1. cubic TaPtTl [F-43m, cubic]: LDA calculated VBM–CBM gap 1.0 eV
2. HfNbBN [R3m]: HSE12 calculated VBM–CBM gap 0.0 eV
3. orthorhombic LaYGe2 [Amm2, orthorhombic]: LDA calculated VBM–CBM gap 0.0 eV
4. tetragonal ordered In0.2Al0.8Sb [I-4m2, tetragonal]: HSE06 calculated VBM–CBM gap 1.7 eV
5. rhombohedral CoPt3Al4 [R3, rhombohedral], at p = 6 GPa: r2SCAN calculated VBM–CBM gap 0.0 eV
6. tetragonal RbKCaH4 [I4mm, tetragonal], +3.6% [001]/[100] shear strain: RS-DDH calculated VBM–CBM gap 5.9 eV
7. orthorhombic BaLaCuSe3 [Cmcm, orthorhombic], in the BaYCuSe3 lattice: HSE06 calculated VBM–CBM gap 1.9 eV
8. PbLaAuSeTe2 [Cmcm]: DSH+SOC calculated VBM–CBM gap 1.0 eV
9. monoclinic HfZr2SSe5 [Cm, monoclinic]: GW (G0W0 from HSE06) calculated VBM–CBM gap 1.5 eV
10. tetragonal Sr2Ca [I4/mmm, tetragonal]: HISS calculated VBM–CBM gap 0.0 eV
11. orthorhombic CaIn2O4 [Cmcm, orthorhombic]: HSE06 calculated VBM–CBM gap 3.2 eV; vs expt.: CaIn2O4 (Pnma): band gap 3.2 eV (powder, approximate, RuO2-loaded photocatalyst)
12. YHfCu [P4/nmm]: optB88-vdW calculated VBM–CBM gap 0.0 eV